Simulation summary

BaAl2HfO6 in P4/mmm, at 5 GPa by DFT (PBE) (remark: doubtful) → harmonic mean of the directional hole effective masses 2.180 m₀